Simulation summary

Q: What does HSE06+SOC give for the HgZnS (Hg content 18.75%)/InGaP (In content 37.5%) heterojunction on Hg₀.₁₈₇₅Zn₀.₈₁₂₅S(110) (remark: this method failed a lab check: barrier for electrons)?
A: The conduction-band edge of In₀.₃₇₅Ga₀.₆₂₅P above that of Hg₀.₁₈₇₅Zn₀.₈₁₂₅S is 0.151 eV.

Task: estimate the r²SCAN+rVV10 result for the Pd₃Sn(110) (Pm3̄m)/Cu₂GeSe₃(010) (Cc) interface.
Answer: smallest cross-interface atomic separation 2.43 Å and interface dipole potential step ΔV -0.44 eV

Q: What does HSE06+SOC give for the GaAs/GaPSb (Sb content 43.75%) heterojunction on GaAs(001)?
A: The conduction-band edge of GaP₀.₅₆₂₅Sb₀.₄₃₇₅ above that of GaAs is 0.356 eV, the valence-band edge of GaAs above that of GaP₀.₅₆₂₅Sb₀.₄₃₇₅ is -0.317 eV, the computed band gap of GaAs is 1.304 eV and the computed band gap of GaP₀.₅₆₂₅Sb₀.₄₃₇₅ is 1.343 eV.

Task: estimate the r²SCAN+rVV10 result for the YZn(100) (Pm3̄m)/Ni₃S₂(101̄1) (R32) interface.
Answer: interface separation energy 3.12 J/m^2, smallest cross-interface atomic separation 2.46 Å and interfacial contact potential -1.57 eV

Task: estimate the r²SCAN with HSE06 band edges result for the Sc₃CoC₄/Si(001) contact (remark: this method failed its lab check).
Answer: ΦBn 0.24 eV and ΦBp 0.88 eV

Task: estimate the r²SCAN+rVV10 result for the Tc(101̄0) (P6₃/mmc)/Sr₂In₂O₅(100) (Ima2) interface.
Answer: smallest cross-interface atomic separation 1.94 Å and interface dipole potential step ΔV -0.17 eV

Task: estimate the r²SCAN+rVV10 result for a Cu₃Au(111)/SrF₂(111) (fluorite type) stack (remark: this method failed a lab check: a work of adhesion's change between two substrates).
Answer: work of interfacial separation per unit area 0.45 J/m^2, work of adhesion (limited to the metal's work of cohesion) 0.45 J/m^2 and Young's contact angle 136 degrees

Q: What does r²SCAN give for a film of Ta₀.₆Hf₀.₄O₂.₃ on Ge₇Sn (remark: a learned potential made the glass; this method failed its lab check)?
A: The insulator mass density ρ is 7.550 g/cm^3 and the optical dielectric constant of the insulator is 4.013.

Task: estimate the r²SCAN+rVV10 result for the Ti₅Si₃(101̄0) (P6₃/mcm)/ZrB₂(101̄1) (P6/mmm) interface.
Answer: interface separation energy 4.10 J/m^2, smallest cross-interface atomic separation 2.20 Å and interfacial contact potential -0.47 eV

Q: What does r²SCAN+rVV10 give for the NiSb(101̄1) (P6₃/mmc)/WS₂(0001) (P6₃/mmc) interface (remark: this method failed a lab check: work of separation)?
A: The interface separation energy is 0.94 J/m^2.

Task: estimate the r²SCAN+rVV10 result for the RbHoSe₂(0001) (R3̄m)/CdSe(101̄0) (P6₃mc) interface.
Answer: interface separation energy 0.29 J/m^2, smallest cross-interface atomic separation 3.62 Å and interface dipole potential step ΔV -2.54 eV

Q: What does r²SCAN+rVV10 give for the LuPd(110) (Pm3̄m)/Ni₃S₂(011̄2) (R32) interface?
A: The smallest cross-interface atomic separation is 2.43 Å.

Task: estimate the r²SCAN result for a film of crystalline Sc₃Zr on ZrO₂, interfacial oxygen 4.5 nm⁻² (remark: a learned potential made the glass; this method failed its lab check).
Answer: effective work function 3.283 eV

Task: estimate the r²SCAN+rVV10 with HSE06 band edges result for Al₂O₃(0001) (R3̄c) covered by MgB₂(0001) (P6/mmm) (remark: this method failed a lab check: a barrier's change between two metals on one substrate).
Answer: ΦBn 5.03 eV and ΦBp 3.17 eV

Task: estimate the r²SCAN+rVV10 with HSE06 band edges result for AgCoO₂(101̄0) (P6₃/mmc) with an AgAlO₂(101̄0) (P6₃/mmc) overlayer.
Answer: valence-band edge of AgAlO₂ above that of AgCoO₂ 0.01 eV and conduction-band edge of AgAlO₂ above that of AgCoO₂ 0.09 eV

Q: What does HSE06+SOC give for Si0.625Ge0.375/Si on Si0.75Ge0.25(001)?
A: The conduction-band edge of Si above that of Si₀.₆₂₅Ge₀.₃₇₅ is -0.284 eV, the valence-band edge of Si₀.₆₂₅Ge₀.₃₇₅ above that of Si is 0.269 eV, the computed band gap of Si₀.₆₂₅Ge₀.₃₇₅ is 0.976 eV and the computed band gap of Si is 0.961 eV.

Q: What does r²SCAN+rVV10 with HSE06 band edges give for CdCN₂(011̄2) (R3̄m) with an AlP(100) (F4̄3m) overlayer?
A: The valence-band edge of AlP above that of CdCN₂ is 0.81 eV and the conduction-band edge of AlP above that of CdCN₂ is -0.53 eV.

Task: estimate the r²SCAN+rVV10 with HSE06 band edges result for AlAsO₄(011̄2) (P3₁21) with a ScAlO₃(100) (Pnma) overlayer.
Answer: valence-band edge of ScAlO₃ above that of AlAsO₄ -0.27 eV and conduction-band edge of ScAlO₃ above that of AlAsO₄ 0.04 eV

Task: estimate the r²SCAN+rVV10 result for the Mn₃Ga(001) (I4/mmm)/Er₂O₂Se(011̄1) (P3̄m1) interface (remark: this method failed a lab check: work of separation).
Answer: interface separation energy 1.25 J/m^2

Task: estimate the r²SCAN+rVV10 result for the CaMg₂Sb₂(0001) (P3̄m1)/InSe(0001) (P6̄m2) interface.
Answer: interface separation energy 0.32 J/m^2, smallest cross-interface atomic separation 3.06 Å and interface dipole potential step ΔV -0.37 eV

Q: What does r²SCAN give for NiSi(101)/Si(111) contact with N dopant atoms on interfacial Si sites (1.95 × 10¹⁴ atoms per square centimeter) (remark: another sort of site lies lower; an idealized interface; this method failed its lab check)?
A: The relative energy (Ni site in the 2nd atomic layer of NiSi vs. main interface site) is 0.02 eV, the relative energy (Si site in bulk-like NiSi vs. main interface site) is 3.96 eV and the relative energy (Ni site in bulk-like NiSi vs. main interface site) is 1.62 eV.

Q: What does r²SCAN give for a film of crystalline WC on Al₂O₃, interfacial oxygen 4.5 nm⁻² (remark: a learned potential made the glass; this method failed its lab check)?
A: The effective work function is 5.521 eV.

Q: What does r²SCAN+rVV10 give for the YSi₂(103) (I4₁/amd)/SiSe₂(100) (Ibam) interface (remark: this method failed a lab check: work of separation)?
A: The interface separation energy is 0.28 J/m^2.

Task: estimate the r²SCAN+rVV10 result for the TaN(100) (Fm3̄m)/RbNdSe₂(0001) (R3̄m) interface.
Answer: smallest cross-interface atomic separation 3.10 Å and interface dipole potential step ΔV 0.98 eV